intermetallic TiPt7 (Fm-3m, No. 225)
functional: EAM (force field)
polycrystalline longitudinal sound velocity: 4.114 km/s
v_t (polycrystal): 1.693 km/s
Debye temperature from elastic constants: 230.1 K

intermetallic Nb6NiPt (Pm-3, No. 200)
functional: SevenNet-l3i5 (machine-learned potential)
polycrystalline longitudinal sound velocity: 5.147 km/s
v_t (polycrystal): 2.196 km/s
Debye temperature from elastic constants: 286.5 K

intermetallic Co4InNi (P-6m2, No. 187)
functional: r2SCAN+rVV10
polycrystalline longitudinal sound velocity: 5.542 km/s
v_t (polycrystal): 3.014 km/s
Debye temperature from elastic constants: 431.8 K

intermetallic LaPd4Ag (F-43m, No. 216)
functional: PET-OMat-S (machine-learned potential)
polycrystalline longitudinal sound velocity: 4.025 km/s
v_t (polycrystal): 1.944 km/s
Debye temperature from elastic constants: 244.7 K

niobium vanadium oxide (NbVO4) (Pmn21, No. 31)
functional: r2SCAN
polycrystalline longitudinal sound velocity: 5.972 km/s
v_t (polycrystal): 3.344 km/s
Debye temperature from elastic constants: 482.0 K

intermetallic NbAu2Zn (Fm-3m, No. 225)
functional: MACE-MPA-0 (machine-learned potential)
polycrystalline longitudinal sound velocity: 3.539 km/s
v_t (polycrystal): 1.167 km/s
Debye temperature from elastic constants: 152.7 K

B3 C1 Ti4 (Pm-3m, No. 221)
functional: PET-OMAD-S (machine-learned potential)
polycrystalline longitudinal sound velocity: 8.370 km/s
v_t (polycrystal): 4.455 km/s
Debye temperature from elastic constants: 667.8 K

intermetallic CrMnCo4Al2 (P4/mmm, No. 123)
functional: r2SCAN
polycrystalline longitudinal sound velocity: 6.992 km/s
v_t (polycrystal): 3.940 km/s
Debye temperature from elastic constants: 580.5 K

cadmium(II) oxide (Fm-3m, No. 225)
functional: SevenNet-l3i5 (machine-learned potential)
polycrystalline longitudinal sound velocity: 4.858 km/s
v_t (polycrystal): 2.328 km/s
Debye temperature from elastic constants: 325.7 K
expt.: Debye temperature 255 K (NaCl structure, diffraction, divalent-ion scattering factors, X-ray Debye-Waller factors)

palladium magnesium boride (Pd6Mg2B) (Fm-3m, No. 225)
functional: MACE-MPA-0 (machine-learned potential)
polycrystalline longitudinal sound velocity: 4.742 km/s
v_t (polycrystal): 2.383 km/s
Debye temperature from elastic constants: 322.7 K

intermetallic LiTaRhTl (F-43m, No. 216)
functional: PET-OMat-S+D3(BJ) (machine-learned potential)
polycrystalline longitudinal sound velocity: 4.280 km/s
v_t (polycrystal): 2.191 km/s
Debye temperature from elastic constants: 291.6 K

intermetallic Mo3Au (Pm-3n, No. 223)
functional: PET-OMat-S (machine-learned potential)
polycrystalline longitudinal sound velocity: 4.885 km/s
v_t (polycrystal): 1.999 km/s
Debye temperature from elastic constants: 266.9 K

Cu3 Ge4 O12 Sr1 (Im-3, No. 204), cell parameters taken from SrCu3Sn4O12
functional: PBEsol
remark: doubtful: two programs disagree under PBEsol
polycrystalline longitudinal sound velocity: 5.406 km/s
v_t (polycrystal): 2.976 km/s
Debye temperature from elastic constants: 438.2 K

ordered Mg0.5Cd0.5 (P4/mmm, No. 123)
functional: PBEsol
polycrystalline longitudinal sound velocity: 3.454 km/s
v_t (polycrystal): 1.470 km/s
Debye temperature from elastic constants: 180.5 K

lead pyrotantalate (Fd-3m, No. 227), cell parameters taken from Ca2Ta2O7
functional: MACE-MPA-0 (machine-learned potential)
polycrystalline longitudinal sound velocity: 5.791 km/s
v_t (polycrystal): 2.835 km/s
Debye temperature from elastic constants: 399.4 K

rubidium potassium zinc sulfide (RbKZnS) (F-43m, No. 216)
functional: PBEsol
polycrystalline longitudinal sound velocity: 3.207 km/s
hole effective mass m_h* harmonically averaged over directions: 0.653 m_0